crystal  case  functional  net spin on the atom (in its Voronoi cell) [electrons]  net s spin on the atom (in its PAW sphere) [electrons]  net p spin on the atom (in its PAW sphere) [electrons]  net d spin on the atom (in its PAW sphere) [electrons]
baddeleyite-type HfO2  (Ti_Hf–Si_Hf) defect complex, charge -1, spin 1/2, about C1 symmetry, nucleus: Ti with 7 O at 2.01 to 2.33 Å and 1 Si at 2.83 Å, part of the defect and with the most spin  DFT-HSE06  0.905  0.005  0.007  0.870